Calculated properties

Calculations on Mg_3 on clean RuO₂(110) (most stable three-dimensional or standing geometry) with PBEsol (remark: the slab's magnetism may be an artefact) yield a min. d(Mg–Mg), intracluster of 2.91 Å, a d_min(O_surf) of 1.95 Å, an overall charge state of the cluster from Bader charge analysis of 2.54 e, a Σm_Hirshfeld over the cluster atoms (spin only) of 0.8 μ_B and an energy to detach the cluster from the support with its shape held frozen (positive if bound) of 6.58 eV.
With r²SCAN+rVV10, we obtain for a 6-atom Mg cluster on bare CoSi2(111), ending in a Si-Co-Si trilayer (lowest heaped or upright form) a min. d(Mg–Mg), intracluster of 2.99 Å, a d_min(Co_surf) of 2.60 Å, a Σm_Hirshfeld over the cluster atoms (spin only) of 0.0 μ_B and an energy to detach the cluster from the support with its shape held frozen (positive if bound) of 11.37 eV.